Computed values

Compound; Space group; System; Theory; Remark; Shortest distance from F to the nearest F [Å]; Shortest distance from F to the nearest C [Å]; Shortest distance from F to the nearest W [Å]; Shortest distance from C to the nearest C [Å]; Shortest distance from C to the nearest W [Å]; Shortest distance from W to the nearest W [Å]
WC (tungsten carbide); P-6m2; random substitution of carbon by fluorine, concentration 24% on the carbon sublattice, 11.8 per 100 sites overall; PBEsol; many defects may have changed form on relaxing; 2.16; 2.40; 1.99; 2.66; 1.91; 2.34